{"compound": "Ge1 Ir1 V1", "space_group": "P-42m, tetragonal", "method": "PET-OMat-S (machine-learned potential)", "lowest zone-center optical phonon frequency (negative if imaginary) [cm-1]": 95.41}